DFT results

We ran HSE06 on interstitial O near the interface of HfSiO4 on Si(001) (0.5 Å into the Si from interface 2, the lower (001) face of Si against HfSiO4, bonded to 3 Si at charge +2, bonded to 2 Si at charge -2) (remark: one site in one model; not converged with the cell's size; its depth differs with its charge; this method missed its lab check) and found that its U_eff (q = +1) is -2.69 eV.
We ran HISS on the O interstitial near the SiO2/4H-SiC(11-20) interface (in 4H-SiC at 7.4 Å from interface 2, charge-dependent bonding: 1 C + 1 Si (0), 4 Si (-2)) (remark: one site in one model; the same calculation in HSE06 missed its lab check) and found that its U_eff (q = -1) is -2.09 eV.
We ran HISS on a near-interface V_C at Al2O3/4H-SiC(0001) (Al2O3 on silicon-face (0001) 4H-SiC, site in the SiC 1.4 Å away from interface 1, with 4 nearest-neighbour Si) (remark: one site in one model; the defect moves or rebonds away from this site; the same calculation in HSE06 missed its lab check) and found that its U_eff (q = +1) is -0.11 eV and its U_eff (q = 0) is 1.22 eV.
We ran HISS on an As vacancy near the Al2O3/Ga-terminated GaAs(001) interface (1.7 Å into the GaAs from interface 1, the upper cation-terminated (001) face of GaAs against Al2O3, site bonded to 4 Ga) (remark: one site in one model; the defect moves or rebonds away from this site; includes a wider rearrangement of the stack; a lower state of another sort isn't counted; not converged with the cell's size; the same calculation in HSE06 missed its lab check) and found that its U_eff (q = +2) is 0.37 eV, its U_eff (q = +1) is 1.16 eV and its U_eff (q = 0) is 0.02 eV.
We ran HISS on substitutional Ge_Si near the interface of SiO2 on a Si3N4 substrate (d = 0.9 Å from interface 2 into a-SiO2, first shell 1 N / 3 O) (remark: one site in one model; the same calculation in HSE06 missed its lab check) and found that its U_eff (q = -1) is -0.28 eV.
We ran r2SCAN on Ta-on-Hf substitutional defect near the amorphous HfO2/amorphous SiO2 heterointerface (z = 0.1 Å into a-HfO2 (z = 0 at interface 2), bonding neighbors: 7 O) (remark: one site in one model; includes a wider rearrangement of the stack; not converged with the cell's size; the same calculation in HSE06 missed its lab check) and found that its U_eff (q = -1) is 0.78 eV, its U_eff (q = -2) is -0.13 eV and its U_eff (q = -3) is 0.77 eV.
When N-on-O substitutional defect near the amorphous SiO2/amorphous InGaZnO4 heterointerface (at a depth of 3.0 Å in amorphous InGaZnO4 from interface 1, with 1 Ga, 1 In and 2 Zn nearest neighbors) is calculated with HSE06 (remark: one site in one model; includes a wider rearrangement of the stack; not converged with the cell's size; its depth differs with its charge; this method missed its lab check), the U_eff (q = +1) is 1.29 eV and the U_eff (q = 0) is -0.78 eV.
We ran HISS on interstitial oxygen close to the interface of o-Hf0.5Zr0.5O2(100) with amorphous SiO2 (depth 0.8 Å in amorphous SiO2 measured from interface 2, bonds to 1 O and 1 Si in the +2 charge state and to 1 Hf and 2 Si in the -2 state) (remark: one site in one model; the same calculation in HSE06 missed its lab check) and found that its U_eff (q = 0) is 2.02 eV.
When interstitial O near the interface of amorphous HfO2 on amorphous Al2O3 (1.7 Å into the amorphous Al2O3 from interface 1, bonded to 2 Al + 1 Hf at charge +2, bonded to 3 Al at charge -2) is calculated with r2SCAN (remark: one site in one model; the defect moves or rebonds away from this site; its depth differs with its charge; the same calculation in HSE06 missed its lab check), the U_eff (q = +1) is 0.31 eV and the U_eff (q = 0) is 0.94 eV.
When Ga vacancy near the pseudomorphic Al0.5Ga0.5N/GaN(0001) interface (1.6 Å deep on the Al0.5Ga0.5N side of interface 1 with Ga-polar (0001) GaN, 4 N neighbours) is calculated with HSE06 (remark: one site in one model; a broken-symmetry spin state; this method missed its lab check), the U_eff (q = 0) is 0.73 eV.
We ran HISS on N_O near the SiO2/GaN heterointerface on the polar faces (depth 1.3 Å in a-SiO2 from interface 1 with the Ga face (0001) of GaN, site with 1 Ga and 1 Si neighbours) (remark: one site in one model; includes a wider rearrangement of the stack; not converged with the cell's size; the same calculation in HSE06 missed its lab check) and found that its U_eff (q = +2) is -1.04 eV.
We ran HISS on H_i point defect near the interface of a-Y2O3 on a-SiO2 (1.3 Å deep in the amorphous SiO2 measured from interface #1, number of bonds: 1 to O for charge +1 e, 1 to Si for charge -1 e) (remark: one site in one model; includes a wider rearrangement of the stack; not converged with the cell's size; the same calculation in HSE06 missed its lab check) and found that its U_eff (q = 0) is -4.76 eV.
We ran TASK on interstitial H near the interfaces of the ZrO2/SiO2/Si(001) structure (1.3 Å into the amorphous SiO2 from interface 1, the upper (001) face of Si against SiO2, bonded to 1 O at charge +1, bonded to 1 Si at charge -1) (remark: one site in one model; its rebonding leaves an atom further out short of a bond; not converged with the cell's size; its depth differs with its charge; the same calculation in HSE06 missed its lab check) and found that its U_eff (q = 0) is 0.77 eV.
We ran r2SCAN on H_i point defect near the interface of a-La2O3 on a-HfO2 (0.7 Å inside a-La2O3 from interface 1, coordinated by 1 O (q = +1) or by 1 Hf and 2 La (q = -1)) (remark: one site in one model; not converged with the cell's size; its depth differs with its charge; the same calculation in HSE06 missed its lab check) and found that its U_eff (q = 0) is -3.26 eV.
We ran HISS on a Ga vacancy near the interface of SiO2 on the polar faces of Al0.25Ga0.75N (1.2 Å into the Al0.25Ga0.75N from interface 2, the N face, (000-1), of Al0.25Ga0.75N against SiO2, at a site bonded to 4 N) (remark: one site in one model; includes a wider rearrangement of the stack; not converged with the cell's size; the same calculation in HSE06 missed its lab check) and found that its U_eff (q = +1) is 0.31 eV.
When O_i point defect near the interface of a-Al2O3 on a-SiO2 (0.9 Å from interface 2 in a-Al2O3, bonded to 4 Al for q = +2 and to 4 Al for q = -2) is calculated with HSE06 (remark: one site in one model; the defect moves or rebonds away from this site; not converged with the cell's size; an unsure charge correction; this method missed its lab check), the U_eff (q = +1) is -0.30 eV.